With DFT (LDA), we obtain for layered hexagonal AlN co-doped with 4.17 cat% Zn and 4.17 cat% Ge, held flat (σ = 0, single SQS configuration, Al44Zn2Ge2N48) (remark: not checked against measurements) a relative energy (wurtzite phase = 0) of 217.9 meV per formula unit.